First-principles data

| Formula | Case | Method | Remark | Molecular E_ads, negative for exothermic adsorption [eV] |
|---|---|---|---|---|
| clean Ru(0001) | bis(ethylcyclopentadienyl)ruthenium adsorbed on a full inhibitor layer of benzenethiol (bound by PhSH → C6H5S* + ½ H2; 1.9 per nm²), less one molecule per cell,, 1.57 nm² surface unit cell | rev-vdW-DF2//r2SCAN+rVV10 | not checked against measurements; the inhibitors move aside, over an unknown barrier | -1.81 |